Calculated properties

r2SCAN meta-GGA predicts that a Zn atom (bonded to 2 O; to 3 O without the defect; 1.44 Å from the defect) at an O vacancy (charge 0; the missing O was bonded to 4 Zn; nearest metals Zn at 1.4 Å, Zn at 1.4 Å, Zn at 1.7 Å, Zn at 3.1 Å and Zn at 3.4 Å) in amorphous oxide of Ga and Zn in the atomic ratio 1:2 (remark: not checked against measurements; a learned potential made the glass; with the core hole its sign may differ) has an initial-state Zn 1s core-level shift (CLS) from the mean Zn binding energy in the defect-free film of 0.83 eV and a Zn 1s binding energy shift without final-state effects, relative to the same atom in the absence of the defect of -0.09 eV.
DD-RSH-CAM gives As replacing Mg (As(Mg)) in ordered Mg0.25Zn0.75Se (P-43m, cubic) (alloy with ordered site occupancies) a distance between As and its nearest neighbor Se in the +3 charge state of 2.36 Å, an off-centre displacement of the As atom at charge +3 of 0.03 Å, a distance between As and its nearest neighbor Se in the +2 charge state of 2.46 Å, an off-centre displacement of the As atom at charge +2 of 0.02 Å, a distance between As and its nearest neighbor Se in the 0 charge state of 2.56 Å and an off-centre displacement of the As atom at charge 0 of 0.65 Å.
HSE06 hybrid DFT gives a-Ga-Zn-O (Ga:Zn = 1:1) containing an F_i defect (averaged over sites, Fermi level at EC, chemical potential from ½F2) (remark: a learned potential made the glass; not checked against measurements) an energy of formation for charge state -1 of -3.65 eV.
RPBE//rev-vdW-DF2 predicts that Al(C2H5)3* ⟶ Al(C2H5)2* + C2H5* on Al-terminated θ-CuAl2(001) with an hfac areal density of 2.2 per nm² (1.83 nm² cell, hfac: hexafluoroacetylacetonate) (remark: the layer rearranges into a lower form than its reference; the barrier may be too high, as the path starts above the reactants' lowest state; the surface itself rearranges; counts from the reactant's rearranged layer; the top may be too high, as its layer is in a higher form than the reactant's; the search may have missed a lower arrangement of the layer; only an estimate, as no saddle converged; the reactant is unbound in this method, so this means little) has a transition-state energy relative to the adsorbed reactant of 0.44 eV.
RPBE predicts that one adsorbed P atom on an W(211) substrate (remark: the same calculation in r2SCAN+rVV10 missed its lab check on barriers) has an activation energy for adatom hopping along the easiest direction of 0.584 eV and an adatom migration barrier for hopping in the second most favorable direction of 0.963 eV.
DD-PBE0 on r2SCAN geometries predicts that an added Zn atom in a-Si:H (H content 10 at.%) (charge q = +2, EF − E_VBM = Eg/2, mean of the per-cell minimum-energy sites) (remark: not checked against measurements; a learned potential made the glass; charge or spin leaves the guest in some cells; an electronic state is unsure; the glass settled further in some cells) has a solution energy (atomic Zn reference) of -0.23 eV.
HSE06-D3(BJ) on r2SCAN+rVV10 geometries gives one Cl atom on an unsupported monolayer of h-BN perforated by a six-atom, one-ring pore with 6 singly H-capped rim atoms (remark: barely checked against measurements) an atomic binding energy at the strongest binding site (free-atom reference, exothermic positive) of 0.51 eV, a deepest-site energy with respect to half a Cl2 molecule of 0.80 eV and an energy relative to an adatom on the pristine sheet, at its deepest site of -0.01 eV.
r2SCAN meta-GGA predicts that Gd-doped m-Hf0.5Zr0.5O2 (P21/c), 12.5 cat% Gd, with 3.12% compensating O vacancies (epitaxially strained to the (001) plane of the polar phase at -2% biaxial strain, in its own lowest-energy orientation, single Hf14Zr14Gd4O62 SQS) (remark: not checked against measurements) has an energy relative to the polar o-phase (Pca2_1) film of -11.3 meV per formula unit.
ωB97M-V/SMD//B3LYP-D4 gives In–O bond cleavage in the indium silicate cluster model [In(OH)3–OSi(OH)3]⁻ by aqueous H3PO4 (3 additional explicit waters, etchant concentration 1 mol/L, via initial coordination of the entering group to the metal) (remark: this method missed its lab check; includes the metal's uptake of water; the metal may hold too few waters; forms with a further bridge, which can be much lower, were left out) a Gibbs free energy of the reactant complex relative to the separated reactants at 25 °C of -59.6 kJ/mol, a Gibbs energy of the first transition state relative to the separated reactants (In-O forms and In-O breaks, 25 °C) of -43.9 kJ/mol, a G_rel of intermediate 2 after coordination of a new non-water ligand to the metal and before bond cleavage (25 °C, reference: separated reactants) of -62.4 kJ/mol and a ΔG(separated reactants → product complex) at 25 °C of -63.8 kJ/mol.
HSE06 on r2SCAN geometries predicts that a Zn atom (bonded to 4 O; 3.58 Å from the defect) at an O vacancy holding one H (charge +1; as H on metal; the missing O was bonded to 2 In and 2 Zn; nearest metals Zn at 1.9 Å, In at 2.2 Å, In at 2.4 Å, Zn at 2.7 Å and Zn at 3.6 Å) in amorphous oxide of In and Zn in the atomic ratio 1:5 (remark: such values missed their lab check; a learned potential made the glass) has a nuclear quadrupole coupling constant C_Q of ⁶⁷Zn of 15.9 MHz.
RPBE//rev-vdW-DF2 gives the reaction NiCp(NO)* → Ni(NO)* + (Cp)* on Si-terminated NiSi2(111) precovered with 15.6 Si per nm² (simulation cell of 1.15 nm² in the surface plane) (remark: the surface itself rearranges; only an estimate, as no saddle converged) a transition-state energy relative to the adsorbed reactant of 1.15 eV and an energy of the activated complex relative to the reactant in the gas phase of 1.10 eV.
HSE06 hybrid DFT predicts that a S–Ge defect pair (S(N)–Ge(Al)) in wurtzite AlN (P63mc, hexagonal) (charge +1, spin 1/2, about Cs symmetry, nucleus: Al with 4 N at 1.87 to 1.90 Å, 3.21 Å from the atom with the most spin, mean of 2 alike) (remark: this charge is never the stable one; the isotropic part lacks core polarization) has a principal ²⁷Al hyperfine coupling of smallest magnitude of 11.3 MHz, an aluminum-27 A-tensor principal value ranked second by magnitude of 11.8 MHz and an aluminum-27 A-tensor principal value with the largest magnitude of 15.6 MHz.